First-principles data

orthorhombic FeCoNi2B2 in Fmm2; PET-OMat-S (machine-learned potential); ΔH_mix relative to FeNiB (Fmmm) and CoNiB (Fmmm) -2.323 meV/atom